formula  space group  case  theory  remark  result
Dy2H2N  P-3m1  face: (0 0 1)  r2SCAN+rVV10  -  weighted surface energy of the Wulff shape 1.13 J/m^2; surface area fraction of the dominant form on the equilibrium crystal shape 71 %; flatness of the Wulff construction 1.4; elongation of the equilibrium crystal habit 1; Wulff shape sphericity Ψ 0.83; formation energy E_f of 5 nm NPs -1.194 eV/atom
O6Th2Zr  C2/c  (11-2) face  r²SCAN  -  IP 6.20 eV
Bi2Cd3O6  P-1  -  r²SCAN  -  volumetric mass density 7.85 g/cm3; E_coh 3.41 eV/atom
Zr15WO9N16  R3  -  GGA-PBEsol  -  mean atomic volume 12.5 Å³/atom
holmium tantalate  C2/c  -  HSE  4f levels left out  theoretical Eg 5.73 eV
B6BiCdHf4  P3m1  -  GGA-PBEsol  -  theoretical Eg 0.00 eV
N8Sc6W  Fm-3m  -  HSE  -  theoretical Eg^dir 1.35 eV
AlBa2NaO4  P213  -  HSE  -  theoretical Eg 4.32 eV
CuInSe4Si  I-4  -  r2SCAN+rVV10  -  theoretical Eg 1.45 eV
Al7Na2P9Zn2  P3m1  -  r2SCAN+rVV10  -  magnetic moment 0.00 μB per atom
GeNi4Sc  F-43m  (111) face, spin polarisation off  r²SCAN  -  surface energy γ 1.56 J/m^2
Ti4RuO10  P42/mnm  -  r²SCAN  -  mean atomic volume 10.5 Å³/atom
Ra3SnSi3Se  Cc  -  r2SCAN+rVV10  -  shear elastic modulus 21 GPa; elastic modulus (E) 52 GPa
ZnTiN2  Pna21  -  derived from HSE06, and from the study of doping limits (r2SCAN+rVV10, against HSE06's band edges)  -  doping-limit window width 1.09 eV
Mg3Te4Zn  P-43m  -  r²SCAN  -  bulk modulus 40 GPa
Zn6Ti13O32  R3  -  r2SCANh  -  formation energy per atom -2.95 eV/atom